First-principles data

We ran r²SCAN+rVV10 on Zr$_3$TeCl$_7$ in P3m1 and found that its layer step in vacuum level is 0.23 eV, its layer thickness between outermost nuclei is 3.67 Å, its layer spacing in the crystal is 6.60 Å and its shortest contact between layers is 3.65 Å.
We ran r²SCAN+rVV10 on HfTeS in Aem2 and found that its layer step in vacuum level is 0.03 eV, its layer thickness between outermost nuclei is 3.15 Å, its layer spacing in the crystal is 6.51 Å and its shortest contact between layers is 3.68 Å.
We ran r²SCAN+rVV10 on Zn$_3$In$_2$Se$_6$ in P3m1 and found that its layer step in vacuum level is 3.40 eV, its layer thickness between outermost nuclei is 16.64 Å, its layer strain when freed is -0.3 %, its layer spacing in the crystal is 19.25 Å and its shortest contact between layers is 3.53 Å.
When Ta$_2$VSe$_2$S$_4$ in Cm is calculated with r²SCAN+rVV10, the layer step in vacuum level is 0.18 eV, the layer thickness between outermost nuclei is 3.23 Å, the layer strain when freed is 0.0 %, the layer spacing in the crystal is 6.28 Å and the shortest contact between layers is 3.61 Å.
When Mn$_3$BrCl$_7$ in P3m1 is calculated with r²SCAN+U+rVV10, the layer step in vacuum level is 0.05 eV, the layer net moment is 13 μB per formula unit, the layer thickness between outermost nuclei is 3.28 Å, the layer strain when freed is 0.3 %, the layer spacing in the crystal is 5.99 Å and the shortest contact between layers is 3.60 Å.
We ran r²SCAN+rVV10 on Ta3TeI3Br4 in P3m1 and found that its layer step in vacuum level is 0.29 eV, its layer thickness between outermost nuclei is 3.82 Å, its layer strain when freed is 0.0 %, its layer spacing in the crystal is 6.80 Å and its shortest contact between layers is 3.69 Å.
We ran r²SCAN+rVV10 on NbV$_3$Te$_8$ in Cm and found that its layer step in vacuum level is 0.04 eV, its layer thickness between outermost nuclei is 3.71 Å, its layer spacing in the crystal is 7.02 Å and its shortest contact between layers is 3.97 Å.
When Bi$_3$SeCl$_7$ in P3m1 is calculated with r²SCAN+rVV10, the layer step in vacuum level is 0.19 eV, the layer thickness between outermost nuclei is 3.38 Å, the layer strain when freed is 0.3 %, the layer spacing in the crystal is 6.05 Å and the shortest contact between layers is 3.65 Å.
We ran r²SCAN+U+rVV10 on Ti3ICl7 in Cm and found that its layer step in vacuum level is 0.38 eV, its layer net moment is 2 μB per formula unit, its layer thickness between outermost nuclei is 3.43 Å, its layer strain when freed is 0.2 %, its layer spacing in the crystal is 6.29 Å and its shortest contact between layers is 3.63 Å.
When ordered RhTeI$_{0.5}$Br$_{0.5}$ in Cm is calculated with r²SCAN+rVV10, the layer step in vacuum level is 0.30 eV, the layer thickness between outermost nuclei is 3.06 Å, the layer spacing in the crystal is 6.09 Å and the shortest contact between layers is 3.78 Å.
When MnSeF in P3m1 is calculated with r²SCAN+rVV10, the layer step in vacuum level is 0.47 eV, the layer net moment is 4 μB per formula unit, the layer thickness between outermost nuclei is 2.55 Å, the layer strain when freed is -0.6 %, the layer spacing in the crystal is 5.31 Å and the shortest contact between layers is 3.41 Å.
When ordered HfSe$_{1.5}$S$_{1.5}$ in Pm is calculated with r²SCAN+rVV10, the layer step in vacuum level is 0.12 eV, the layer thickness between outermost nuclei is 6.20 Å, the layer strain when freed is 0.0 %, the layer spacing in the crystal is 9.22 Å and the shortest contact between layers is 3.66 Å.
When Mn$_3$PtS$_8$ in R$\bar{3}$m is calculated with r²SCAN+rVV10, the layer step in vacuum level is 0.02 eV, the layer thickness between outermost nuclei is 2.65 Å, the layer strain when freed is 0.0 %, the layer spacing in the crystal is 5.73 Å and the shortest contact between layers is 3.64 Å.
We ran r²SCAN+rVV10 on Ta$_2$NbSe$_2$S$_4$ in Cm and found that its layer step in vacuum level is 0.18 eV, its layer thickness between outermost nuclei is 3.28 Å, its layer strain when freed is 0.0 %, its layer spacing in the crystal is 6.30 Å and its shortest contact between layers is 3.60 Å.
When BiSb$_3$Te$_3$S$_3$ in Cm is calculated with r²SCAN+rVV10, the layer step in vacuum level is 0.43 eV, the layer thickness between outermost nuclei is 7.13 Å, the layer spacing in the crystal is 10.06 Å and the shortest contact between layers is 3.81 Å.